{"compound": "Pb2TiMnO6", "space_group": "P4/mmm", "method": "PBE+U", "net magnetic moment [μB/atom]": 0.31}
{"compound": "La2FeScO6", "space_group": "R-3", "method": "LDA (VWN)", "net magnetic moment [μB/atom]": 0.43}
{"compound": "Mg1 Ti1", "space_group": "#123", "method": "LDA", "net magnetic moment [μB/atom]": 0.00}
{"compound": "Cr2 La4 O19 Os4", "space_group": "#23", "method": "PBE+U", "net magnetic moment [μB/atom]": 0.00}
{"compound": "PdNi2", "space_group": "Immm", "system": "+1% biaxial strain in the (010) plane", "method": "PBEsol", "net magnetic moment [μB/atom]": 0.55}
{"compound": "Ag3Co3Sn2", "space_group": "R3m", "system": "spins ferromagnetic", "method": "PBEsol", "net magnetic moment [μB/atom]": 0.36}
{"compound": "Fe2TlSb2", "space_group": "I4cm", "method": "PBE", "net magnetic moment [μB/atom]": 0.84}
{"compound": "Co1 Mg2", "space_group": "#164", "method": "SCAN", "net magnetic moment [μB/atom]": 0.53}
{"compound": "Al1 C2 Mn2", "space_group": "#65", "method": "PBE", "net magnetic moment [μB/atom]": 0.21}
{"compound": "Ba2 Nb1 O6 Ru1", "space_group": "#123", "system": "uniaxially strained by +3% along [110]", "method": "r²SCAN", "net magnetic moment [μB/atom]": 0.12}
{"compound": "C1 Si1 Sn1 V1", "system": "2D sheet", "method": "PW91", "remark": "not the ground state", "net magnetic moment [μB/atom]": 0.59}
{"compound": "Co4 Ge5 Sc4 Si2", "space_group": "#139", "method": "PBE", "net magnetic moment [μB/atom]": 0.00}